First-principles data

At the PBEsol level, monoclinic CsKLi2ZrTe4 (P2, no. 3) shows a bulk modulus of 14 GPa.
At the PBEsol level, monoclinic Sn2PbSi (C2, no. 5) shows an elastic Debye temperature of 196.8 K.
According to LDA, cubic Ba2AuAs (Fm-3m, no. 225) has a calculated smallest direct gap of 0.676 eV.
At the PBEsol level, tetragonal Ti3Zn2Al (P4/mmm, no. 123) shows a lowest optical phonon at the zone centre (negative if imaginary) of 113.0 cm⁻¹, a resistivity from phonons at 300 K (in the basal plane) of 21.88 μΩ cm, a resistivity from phonons at 300 K (along c) of 50.76 μΩ cm, an electron-phonon coupling constant λ of 0.377 and an electrons' mean free path at 300 K of 4.503 nm.
At the HSE06 level, SnHfSi2O8 (Cmm2) shows a calculated band gap of 4.68 eV.
According to PBEsol, orthorhombic Zr3TiN4O2 (Amm2, no. 38) (remark: doubtful: it relaxed to a cell whose proportions differ from the given one's by over 8%) has a mean electron mass of 0.32 electron masses.
At the r2SCAN+D3(BJ) level, trigonal Na2ThBr6 (P-31m, no. 162) shows a hole mass (harmonic mean over directions) of 1.347 m_e.
At the r²SCAN level, tetragonal NbRh3Ga2 (P4/mmm, no. 123) (remark: without LO-TO splitting) shows a top optical phonon of 243 cm⁻¹.
At the HSE06+D3 level, tetragonal VF5 (P4/n, no. 85) (under 1.5 GPa pressure) shows a lowest optical phonon at the zone centre (negative if imaginary) of 63.14 cm⁻¹.
According to LDA, monoclinic ScGaAl2N4 (Cm, no. 8) (-1% [001] uniaxial strain) has a calculated band gap of 3.09 eV.
At the HSE06 level, trigonal Al2TaC3 (P-3m1, no. 164) (remark: without LO-TO splitting) shows a top optical phonon of 707 cm⁻¹.
According to HSE12s, orthorhombic TiCuZnGa (Pmmm, no. 47) (keeping the TiAuZnGa lattice) (remark: doubtful: the k-mesh, or the interpolation on it, may be too coarse) has a density of states within about 0.2 eV of the Fermi level of 0.515 states/eV per atom and a mean Fermi velocity of 4.831 10⁵ m/s.
At the r²SCAN level, rhombohedral SnGeO3 (R3m, no. 160) shows an energy of formation of -1.41 eV per atom.
At the r²SCAN level, Cs3KH4 (Pm-3m) shows a volume of 30.6 Å³ per atom.
According to PET-MAD-S 1.6 (machine-learned potential), orthorhombic Ag4Zn (Immm, no. 71) has a bulk modulus of 87 GPa.
According to PBEsol, hexagonal Sc2GeC (P6_3/mmc, no. 194) has an elastic constant C33 of 223.4 GPa, an elastic constant C44 of 73.86 GPa, a Poisson's ratio (Hill average) of 0.219, a longitudinal speed of sound in a polycrystal of 6.846 km/s, a transverse speed of sound in a polycrystal of 4.108 km/s and an elastic Debye temperature of 534.4 K.
At the MS-PBEl level, LiAg3O2 (Pn-3m) shows a calculated band gap of 0.00 eV.
At the PBEsol level, ScAl3N4 (Amm2) (at 10 GPa) (remark: without LO-TO splitting) shows a top optical phonon of 758 cm⁻¹.
At the MACE-MPA-0 (machine-learned potential) level, Fe5Co (P-62m) shows a highest zone-centre vibration of the computed cell of 157.7 cm⁻¹ and an energy of mixing from Co and Fe in the P63/mmc structure of 28.28 meV/atom.
At the r²SCAN level, orthorhombic Ga3AlSbAs3 (Pmm2, no. 25) (remark: without LO-TO splitting) shows a top optical phonon of 368 cm⁻¹.
According to r²SCAN, MoNiAl2 (Fm-3m) (+2% biaxial strain in the (001) plane) (remark: doubtful) has an energy relative to the unstrained cell of 7.369 meV/atom.
At the HSE06 level, tetragonal AgHg2InS4 (I-42m, no. 121) (+1% [001] uniaxial strain) shows a calculated band gap of 0.91 eV.
At the r²SCAN level, tetragonal Sr2Ag2CoO2S2 (I4/mmm, no. 139) (remark: without LO-TO splitting) shows a top optical phonon of 493 cm⁻¹.
At the PBEsol level, tetragonal Ti4CuZn (P4/mmm, no. 123) shows an elastic constant C33 of 147.1 GPa, an elastic constant C44 of 99.07 GPa, a Poisson's ratio (Hill average) of 0.342, a longitudinal speed of sound in a polycrystal of 5.705 km/s, a transverse speed of sound in a polycrystal of 2.799 km/s and an elastic Debye temperature of 377.3 K.
At the PBEsol level, tetragonal ScAlN2 (I4_1/amd, no. 141) shows a calculated band gap of 0.88 eV.
According to MACE-MPA-0 (machine-learned potential), monoclinic MgRuO4 (P2/c, no. 13) has a shear modulus (Hill average) of 48.70 GPa, a Young's modulus (Hill average) of 127.9 GPa, a Poisson's ratio (Hill average) of 0.313, a longitudinal speed of sound in a polycrystal of 6.173 km/s, a transverse speed of sound in a polycrystal of 3.221 km/s and an elastic Debye temperature of 480.0 K.
At the ωB97X level, orthorhombic Cs2La2ZnCdTe6 (Amm2, no. 38) shows a calculated smallest direct gap of 6.764 eV.
According to rev-vdW-DF2, La2PdCuGe2 (P-6m2) has a volume of 23.0 Å³ per atom.
According to GAM, tetragonal Cu2GaZn3 (P-4m2, no. 115) has an energy of formation of 0.25 eV per atom.
At the PBEsol level, BaRh2B2 (I4/mmm) shows an energy of formation of -0.50 eV per atom.
At the HSE03 level, orthorhombic Ta3GaC (Cmcm, no. 63) shows a volume of 14.6 Å³ per atom.
At the r2SCAN+D4 level, orthorhombic InGaS2 (Pmn2_1, no. 31) (-2.4% [010] uniaxial strain) shows an energy relative to the unstrained cell of 4.244 meV/atom and a uniaxial stress, positive in tension of -2.510 GPa.